compound; method; remark; maximum eigenvalue of the electron effective mass tensor at the HSE06 level [m0]
dolomite-type BaTi(BO₃)₂; HSE06; or more; 50